SrSe (Fm-3m), in the BaSe lattice | B3PW91 | calculated E_g^dir 3.499 eV [measured: unstrained SrSe (NaCl type, Fm-3m): smallest direct gap = 4.47 eV (single crystal, 2 K, direct gap at X point)]